## non-crystalline HfO2 with 6.7 surface OH groups per square nanometer, reaction [C6H6N]* + GaCl3 → Cl* + [C6H6N]GaCl2 at a full inhibitor layer of aniline (bound by aniline + OH* → C6H6N* + H2O; 4.2 per nm²), less one molecule per cell,, 1.19 nm² cell
ωB97M-V//r2SCAN+rVV10 results
remark: not checked against measurements; one patch of a glass that a learned potential made
E(separated products) − E(separated reactants): 0.00 eV

## bare Cu(111), reaction Hf(MeCp)2Me2 → C14H19Hf* + H* (by C-H scission; Hf(MeCp)2Me2 = dimethylbis(methylcyclopentadienyl)hafnium), 1.48 nm² cell
r2SCAN+rVV10 results
remark: not checked against measurements
reaction energy from the separated reactants to the adsorbed products: -0.83 eV

## clean TiN(100), Mo(CO)6 adsorbed on a full inhibitor layer of thiophene (bound by thiophene → C4H3S* + ½ H2; 3.9 per nm²), less one molecule per cell,, 1.78 nm² cell
r2SCAN+rVV10 results
shortest distance from the molecule's O to the surface's Ti: 2.29 angstrom
height of the precursor Mo atom above the topmost heavy atom of the undisturbed layer: -0.1 angstrom
net Bader charge of the adsorbed molecule: -0.14 e

## Ru(0001)-(1×1)-H with H in fcc sites, reaction MoF6 → MoF5* + F*, 1.01 nm² cell, gas at 10 Pa
transition-state theory on r2SCAN+rVV10 results
remark: this method missed its lab check on sticking probabilities; another reaction may be faster; the saddle may be that of another motion
log10 of the backward rate constant (s⁻¹) at 250 °C: 12.0

## methylated a-SiO2 (SiOCH model) with 2.8 Si-CH3 and 1.4 OH per nm², H2 adsorbed on a full inhibitor layer of butyltrihydroxysilane (bound by Si(nBu)(OH)3 → SiC4H11O3* + H*; 2.8 per nm²), 1.45 nm² cell
transition-state theory on ωB97M-V//r2SCAN+rVV10 results
remark: r2SCAN+rVV10 missed its lab check on layers' densities and losses; one patch of a glass that a learned potential made; the slab may have a lower form
Arrhenius parameter E_a of molecular desorption at 250 °C: 0.02 eV
log10[k_des,mol (s⁻¹)] at 150 °C: 12.1
log10[k_des,mol (s⁻¹)] at 250 °C: 12.2
log10[k_des,mol (s⁻¹)] at 350 °C: 12.2
log10[k_des,mol (s⁻¹)] at 450 °C: 12.2

## clean tungsten (110) surface, reaction AlEt3 → AlEt2* + Et* (AlEt3 = triethylaluminium) at a full inhibitor layer of aniline (bound by aniline → C6H6N* + ½ H2; 2.7 per nm²), less one molecule per cell,, 1.48 nm² cell, gas at 10 Pa
transition-state theory on r2SCAN+rVV10 results
remark: not checked against measurements; the product can fall back, so it assumes a further step that takes 1 s; with estimated vibrations
log₁₀ of the net reaction rate per surface site (s⁻¹) at 150 °C, side reactions ignored: 2.3
log₁₀ of the net reaction rate per surface site (s⁻¹) at 250 °C, side reactions ignored: 2.0
log₁₀ of the net reaction rate per surface site (s⁻¹) at 350 °C, side reactions ignored: 1.8

## disordered RuO2 layer on Ru(0001), with 3.8 OH per nm² (a model of ruthenium's native oxide), bis(tert-butylimido)bis(dimethylamido)molybdenum adsorbed, 1.57 nm² cell
transition-state theory on r2SCAN+rVV10 results
remark: not checked against measurements; includes a change of the surface's moments; one patch of a glass that a learned potential made
Arrhenius parameter E_a of molecular desorption at 250 °C: 3.39 eV
log10(A_des / s⁻¹) for molecular desorption at 250 °C: 23.8
log10[k_des,mol (s⁻¹)] at 150 °C: -16.5
log10[k_des,mol (s⁻¹)] at 250 °C: -8.8
log10[k_des,mol (s⁻¹)] at 350 °C: -3.6
log10[k_des,mol (s⁻¹)] at 450 °C: 0.2